Calculated properties

1. MAX-phase V₂CGe, (112̄0) slab, 7.4 Å thick layer: r²SCAN+D3(BJ)-ATM surface energy 2.81 J/m2
2. Ba₅Sr₂Au₂ (P3̄m1, no. 164), (112̄0) slab, 6.7 Å thick layer: r²SCAN+D3(BJ)-ATM+SOC (remark: doubtful: it includes the strain energy of another functional's geometry) surface energy 0.46 J/m2
3. Zr₄N₃ (I4/mmm, no. 139), (100) slab, 6.8 Å thick layer: DFT (LDA) (remark: doubtful: it includes the strain energy of another functional's geometry) surface energy 1.97 J/m2
4. Y₃RuIn₃Ge₂ (P6̄2m, no. 189), (101̄0) slab, 12.5 Å thick layer: DFT (r2SCAN) surface energy 1.15 J/m2
5. ZrTi₄Mn (C2/m, no. 12), (110) slab, 7.8 Å thick layer: DFT (LDA) (remark: doubtful: it includes the strain energy of another functional's geometry) surface energy 1.84 J/m2
6. Ta₂WMo₃N₄ (P4mm, no. 99), (110) slab, 6.4 Å thick layer: DFT (PBEsol) surface energy 2.38 J/m2
7. Au3CuIn2Sn6 (P-3m1), (10-10) surface, 11.4 Å film: DFT (PBEsol) surface energy 0.60 J/m2
8. PrTeCl (P4/nmm), (100) surface, 6.6 Å film: DFT (PBEsol) surface energy 0.46 J/m2
9. NaNiO₆I (P312, no. 149), (112̄0) slab, 9.9 Å thick layer: DFT (r2SCAN) surface energy 1.20 J/m2
10. ZrCo₂P₂ (P3̄m1, no. 164), (112̄0) slab, 7.3 Å thick layer: SevenNet-l3i5 (machine-learned potential) surface energy 1.73 J/m2
11. V2TaNb2C5 (C2/m), (110) surface, 11.6 Å film: rev-vdW-DF2 (remark: doubtful: it includes the strain energy of another functional's geometry) surface energy 3.40 J/m2
12. Ca₂RhAl (R3m, no. 160), (112̄0) slab, 4.2 Å thick layer: DFT (PBEsol) surface energy 0.78 J/m2